According to DFT (r2SCAN), amorphous Si10Al7Te83 oxide (remark: a learned potential made the glass) has a static dielectric constant of 19.3. According to DFT (r2SCAN), non-crystalline SiMgON (28.3 at.% Si, 12.1 at.% Mg, 41.1 at.% O and 18.5 at.% N) (remark: a learned potential made the glass) has a static dielectric constant of 7.76. According to r2SCAN with HSE06's shift, non-crystalline Se-As-Ga (40 at.% As and 8 at.% Ga, balance Se) (remark: a learned potential made the glass; this method failed a lab check: Tauc gap, between like materials) has a computed Tauc gap of 1.38 eV. At the DFT (r2SCAN) level, a-Zr-Y-Mg (25 at.% Y and 22 at.% Mg, balance Zr) (remark: a learned potential made the glass) shows a density of 4.949 g/cm³, a mean coordination of 12.2, a mean bond length of 3.298 Å and a formation energy of 0.139 eV/atom. At the DFT (r2SCAN) level, non-crystalline Si-doped ZrO$_2$ (7 cation % Si) (remark: a learned potential made the glass) shows a static dielectric constant of 23.0. At the r2SCAN with HSE06's shift level, amorphous Ge34Te50Se16 (remark: a learned potential made the glass) shows a refractive index at 1550 nm of 3.918. According to r2SCAN with HSE06's shift, amorphous Zn54Sn46 oxide (remark: a learned potential made the glass) has a refractive index at 633 nm of 2.074. At the r2SCAN with HSE06's shift level, non-crystalline Se-Sb-Ge (35 at.% Sb and 8 at.% Ge, balance Se) (remark: a learned potential made the glass) shows a refractive index at 1550 nm of 3.347.